DFT results

compound, method, remark, segregation energy referenced to the identical defect in bulk RuAl (negative values favor segregation) [eV]
diffusion of the interstitial O along the Σ3 (112)[1-10] symmetric tilt grain boundary in CsCl-type RuAl, r2SCAN meta-GGA, not checked against measurements, -0.61